Calculated properties

[r²SCAN] Al2 As2 Ga2 O9 [Pbam, no. 55]: bulk elastic modulus = 116 GPa
[r²SCAN] LaSi5 [C2/m]: occupation n_5d per La atom = 2.2, band center ε_5d − E_F of occupied La states = -3.00 eV, occupation n_4f per La atom = 0.2, band center ε_4f − E_F of occupied La states = -1.80 eV, occupation n_3p per Si atom = 2.7, band center ε_3p − E_F of occupied Si states = -3.76 eV